formula & system & functional & remark & result \\
\hline
Zn-site-doped InGaZnO$_4$ (R3m, La/(La + Zn) = 6.25 at.%, N_La = 7.7×10²⁰ cm⁻³) & crystal with Ga and Zn in separate layers, periodic array of neutral dopants, at the undoped r2SCAN lattice, no spin-orbit coupling & LAK on r²SCAN geometries & the same calculation in HSE06 missed its lab check & rise of the absorption edge (undoped host with as many electrons in rigid bands) 0.979 eV; optical effective mass (undoped host with as many electrons in rigid bands) 0.394 m_e; unscreened plasma energy (undoped host with as many electrons in rigid bands) 1.64 eV \\
Mg-substituted GaAlAs$_2$ (P-4m2, 6.25% of Ga atoms replaced, dopant density 6.8×10²⁰ cm⁻³) & ordered alloy, periodic array of neutral dopants, at the undoped r2SCAN lattice, no spin-orbit coupling & LAK on r²SCAN geometries & the same calculation in HSE06 missed its lab check & rise of the absorption edge 0.256 eV; optical effective mass of the holes 0.525 m_e; unscreened plasma energy 1.34 eV \\
heavily doped InSb (F-43m) with 3.12% substitution of Sb by Sn ([Sn] = 4.5×10²⁰ cm⁻³) & periodic array of neutral dopants, at the undoped r2SCAN+rVV10 lattice, no spin-orbit coupling & TASK on r²SCAN geometries & the same calculation in HSE06 missed its lab check & rise of the absorption edge (undoped host with as many holes in rigid bands) 0.407 eV; optical effective mass (undoped host with as many holes in rigid bands) 0.362 m_e; unscreened plasma energy (undoped host with as many holes in rigid bands) 1.31 eV \\
H-substituted ZnO (P63mc, O-site dopant fraction 1.39%, dopant density 5.9×10²⁰ cm⁻³) & periodic array of neutral dopants, at the undoped r2SCAN lattice, no spin-orbit coupling & DFT (r2SCAN) & the same calculation in HSE06 missed its lab check & rise of the absorption edge (undoped host with as many electrons in rigid bands) 0.956 eV; optical effective mass (undoped host with as many electrons in rigid bands) 0.395 m_e; unscreened plasma energy (undoped host with as many electrons in rigid bands) 1.43 eV \\
monoclinic β-Ga$_2$O$_3$ (C2/m) with 4.17% of the Ga atoms replaced by Re (1.6×10²¹ cm⁻³) & periodic array of neutral dopants, site beside 6 O, at the undoped r2SCAN lattice, site symmetry m, no spin-orbit coupling & LAK on r²SCAN geometries & the same calculation in HSE06 missed its lab check; dopant states pin the Fermi level, so the carrier count is an estimate & rise of the absorption edge (undoped host with as many electrons in rigid bands) 0.540 eV; optical effective mass (undoped host with as many electrons in rigid bands) 0.347 m_e; unscreened plasma energy (undoped host with as many electrons in rigid bands) 1.09 eV \\
ZnSe (F-43m) with As on 3.12% of the Se sites (6.9×10²⁰ cm⁻³) & periodic array of neutral dopants, at the undoped r2SCAN lattice, no spin-orbit coupling & LAK on r²SCAN geometries & the same calculation in HSE06 missed its lab check & rise of the absorption edge 0.056 eV \\